Computed values

Calculations on C substituting for N in Ge3N4 (I-43d) (6.25% C) with GGA-PBE yield a lattice constant a of 6.897 Å, a mean distance from the doped site to its 3 nearest neighbours of 1.917 Å and a change in volume per atom of 1.026 %.
With r²SCAN, we obtain for the (100) surface of LaNi2Ge2 (I4/mmm) (8.3 Å film) (remark: doubtful: it includes the strain energy of another functional's geometry) a surface energy of 1.33 J/m2.
Calculations on the cobalt nickel tin sulfide Co3Ni3Sn4S4 (#8) with GGA-PBEsol yield a volume of 15.3 Å³/atom.
Calculations on Cu2GaAlO4 (C2/m) with GGA-PBE yield a calculated smallest direct gap of 1.397 eV.
With DFT-LDA, we obtain for Al3AsGa3Sb5 (#1) a lattice constant a of 4.255 Å, a lattice constant b of 7.351 Å and a lattice constant c of 11.23 Å.
With PBE+D3(BJ), we obtain for Fe substituting for V in MoVS3Se (P3m1) (1 in 4) a lattice constant a of 3.158 Å, a lattice constant c of 11.93 Å, a mean distance from the doped site to its 6 nearest neighbours of 2.291 Å and a change in volume per atom of -1.335 %.
With HSE06@PBE, we obtain for a two-dimensional crystal of 2H-CdI2 (3-layer) an electron affinity of 3.64 eV.
With r²SCAN, we obtain for the (10-11) rhombohedral Ni3S2 surface (8.1 Å thick film) a work function of 4.69 eV.
Calculations on the (110) β-Cu2O7P2 surface (5.2 Å thick film) with r²SCAN yield an ionization energy of 7.40 eV.
With HSE06@PBE, we obtain for the (11-20) surface plane of gallium aluminum antimonide GaAl2Sb3 (#156) (8.8 Å thick film) an ionization energy of 5.07 eV.
With GGA-PBEsol, we obtain for Ag substituting for Hg (site 2 of 5) in CdHg5Te6 (P1) (1 in 10) a lattice constant a of 4.472 Å, a lattice constant b of 7.794 Å, a lattice constant c of 11.11 Å, a mean distance from the doped site to its 4 nearest neighbours of 2.801 Å and a change in volume per atom of -1.635 %.
Calculations on ordered Cd2P3I0.5Cl0.5 (#5) with PET-OMat-S (machine-learned potential) yield a volume of 24.1 Å³/atom.